Calculated properties

1. WTaGeSi3 in P4mm: DFT-PBEsol second-order elastic constant C33 458.2 GPa, second-order elastic constant C44 200.7 GPa, polarization-averaged intraband plasma energy 3.874 eV, ω_p (basal plane) 4.487 eV, c-axis Drude plasma frequency 2.182 eV, direction-averaged ρλ 21.69 10⁻¹⁶ Ω m²